Computed values

| Formula | System | Functional | Remark | Result |
|---|---|---|---|---|
| initially bare TiN(100), after adding 8.4 O per nm² | one impact of a neutral 25 eV Ar atom, incident along the normal, aimed at a point 0.1 Å from the highest Ti atom, on a line that passes 0.10 Å from Ti at the top and 1.90 Å from O 0.2 Å above the top, slab at 0 K | r²SCAN | not checked against measurements; one trajectory, not a mean | lasting energy change (of the relaxed slab and whatever left it, at rest, over the untouched slab and the free projectile) 0.97 eV |
| restructured form of amorphous SiO2 with F | one impact of a neutral 5 eV O atom, perpendicular impact, aimed 0.56 Å laterally from a F atom lying 1.4 Å beneath the top and 0.92 Å from a Si atom 2.3 Å beneath the top, 0 K slab | PBEsol on r²SCAN geometries | not checked against measurements; one trajectory, not a mean; a learned potential made the glass | lasting energy change (of the relaxed slab holding the O and whatever left it, at rest, over the untouched slab and the free projectile) -0.96 eV |
| Si(100)-(2×1) surface with all dimers doubly occupied by Br (one per dimer atom) | one impact of a neutral 25 eV Xe atom, normal incidence, b(Br) = 0.93 Å and b(Si) = 0.70 Å, with Br 2.1 Å above the top and Si at it, Ts = 0 K | r²SCAN | not checked against measurements; one trajectory, not a mean | lasting energy change (of the relaxed slab and whatever left it, at rest, over the untouched slab and the free projectile) 3.61 eV |
| fluorinated m-HfO2(-111) (18.3 F/nm²) | one impact of a neutral 75 eV Ar atom, normal incidence, aimed 0.1 Å from the highest atom (F), path passing 0.08 Å from F 1.8 Å above the top and 0.69 Å from Hf at the top, slab at 0 K | r²SCAN+rVV10 on r²SCAN geometries | not checked against measurements; one trajectory, not a mean | lasting energy change (of the relaxed slab and whatever left it, at rest, over the untouched slab and the free projectile) 8.78 eV |